DFT results

Task: estimate the one-shot HSE06 on r2SCAN+rVV10 orbitals and geometries result for a free-standing (-111) slab of monoclinic (P21/c) HfO₂ with 6 cation layers (clean surfaces, 2 Dy substituting for Hf and 1 O vacancy per 44 Å² cell, dopants in the subsurface (second) cation layer) (remark: the same calculation in r2SCAN+rVV10 missed its lab check; includes a move of the O vacancy to the surface).
Answer: Dy segregation energy relative to the film center, negative when favorable -0.478 eV per Dy